DFT results

compound  space group  case  functional  remark  defect formation energy [eV]
Fe2P2O7  P21/c  neutral O interstitial, 44-atom cell, from the pure elements  GGA-PBEsol  -  -0.7
Pb6CdSnS8  P2/m  neutral Sn-on-S antisite (next to 1 Cd and 5 Pb), 32-atom cell, from the pure elements  HSE  doubtful: it includes the strain energy of another functional's geometry  3.2